TeSe3O8 (Pm, monoclinic); r2SCAN+D3(BJ) (remark: doubtful: the cell and its end members may not have kept one structure); mixing energy relative to SeO2 and TeO2 in the Pmc21 structure -0.069 meV atom⁻¹
TeSeO4 (Pmc21); rVV10 (remark: doubtful: the cell and its end members may not have kept one structure); mixing energy relative to SeO2 and TeO2 in the Pmc21 structure -3.564 meV atom⁻¹